Computed values

Task: estimate the HISS result for a (010)-oriented surface of Pt4Pd3 in Immm (t_film = 9.8 Å) (remark: doubtful: it includes the strain energy of another functional's geometry).
Answer: surface formation energy 1.82 J/m²

Task: estimate the hybrid DFT (HSE06) result for a (11-20)-oriented surface of Zr3N4 in R-3m (t_film = 5.1 Å).
Answer: surface formation energy 2.35 J/m²

Task: estimate the SevenNet-0 (machine-learned potential) result for a (100)-oriented surface of In2AlN2As in Imm2 (t_film = 7.3 Å).
Answer: surface formation energy 0.56 J/m²

Q: What does PET-OMat-S (machine-learned potential) give for a (11-20)-oriented surface of Ni2CuAl2 in R3m (t_film = 9.3 Å)?
A: The surface formation energy is 1.53 J/m².

Q: What does MACE-MPA-0 (machine-learned potential) give for a (010)-oriented surface of BaMg2S3 in Immm (t_film = 12.9 Å)?
A: The surface formation energy is 0.41 J/m².

Q: What does DFT-PBEsol give for the (010) surface of NaNiO2 in Pmmn (6.8 Å film) (remark: doubtful)?
A: The surface formation energy is 0.32 J/m².

Task: estimate the DFT-PBEsol result for the (010) surface of MgCd5Te6 in Cm (6.9 Å film).
Answer: surface formation energy 0.29 J/m²

Q: What does MACE-MPA-0 (machine-learned potential) give for a (010)-oriented surface of FeAuSb4 in P21/c (t_film = 12.8 Å)?
A: The surface formation energy is 0.52 J/m².

Task: estimate the HSEsol result for a (100)-oriented surface of In4GaN5 in Imm2 (t_film = 3.4 Å) (remark: doubtful: it includes the strain energy of another functional's geometry).
Answer: surface formation energy 1.29 J/m²

Q: What does hybrid DFT (HSE06) give for the (010) surface of HfRuSi in Pnma (6.1 Å film) (remark: doubtful: it includes the strain energy of another functional's geometry)?
A: The surface formation energy is 2.78 J/m².

Task: estimate the WC result for the (10-10) surface of WCo4Al in P-3m1 (8.0 Å film) (remark: doubtful: it includes the strain energy of another functional's geometry).
Answer: surface formation energy 2.79 J/m²

Q: What does DFT-PBEsol give for a (11-20)-oriented surface of Mn4AlSnC2 in P-6m2 (t_film = 4.4 Å) (remark: not the ground state)?
A: The surface formation energy is 2.05 J/m².

Q: What does DFT-PBEsol give for a (010)-oriented surface of LiMgCl2Br in P21/m (t_film = 5.6 Å)?
A: The surface formation energy is 0.30 J/m².

Q: What does SevenNet-0 (machine-learned potential) give for the (110) surface of Hf4CN3 in P4/mmm (11.3 Å film)?
A: The surface formation energy is 1.28 J/m².

Task: estimate the rMS-RPBEl result for the (001) surface of BaAg2HfSe4 in I222 (8.5 Å film) (remark: doubtful: it includes the strain energy of another functional's geometry).
Answer: surface formation energy 0.08 J/m²

Q: What does PET-OMAD-S (machine-learned potential) give for a (010)-oriented surface of MgCdS2 in Pmc21 (t_film = 7.0 Å)?
A: The surface formation energy is 0.39 J/m².

Q: What does r2SCAN-L give for a (010)-oriented surface of Sc6As5Se in C2/m (t_film = 17.2 Å) (remark: doubtful: it includes the strain energy of another functional's geometry)?
A: The surface formation energy is 1.52 J/m².

Task: estimate the SevenNet-0 (machine-learned potential) result for the (001) surface of La2SnO in P4/nmm (9.2 Å film).
Answer: surface formation energy 0.48 J/m²

Task: estimate the HISS result for a (010)-oriented surface of AuBiO2 in P21/m (t_film = 10.9 Å) (remark: doubtful: it includes the strain energy of another functional's geometry).
Answer: surface formation energy 0.36 J/m²

Q: What does DFT-PBEsol give for a (110)-oriented surface of LaCu2SnSb in P4/nmm (t_film = 8.8 Å) (remark: doubtful: the cells may differ in a second way, such as a distortion that only some of them made, so their differences needn't come from the stated change)?
A: The surface formation energy is 0.95 J/m².

Task: estimate the DFT-PBEsol result for the (11-20) surface of Ba2CdZnO2S2 in P3m1 (6.1 Å film).
Answer: surface formation energy 0.53 J/m²

Task: estimate the PET-OMAD-S (machine-learned potential) result for a (110)-oriented surface of Ca2Zn3Ge in Pmc21 (t_film = 11.4 Å).
Answer: surface formation energy 1.07 J/m²

Q: What does MACE-MPA-0 (machine-learned potential) give for a (010)-oriented surface of CaBiO3 in P21/c (t_film = 9.0 Å)?
A: The surface formation energy is 0.56 J/m².

Q: What does PET-MAD-S 1.6+D3(BJ) (machine-learned potential) give for a (001)-oriented surface of KHgSe in C2/m (t_film = 7.2 Å)?
A: The surface formation energy is 0.25 J/m².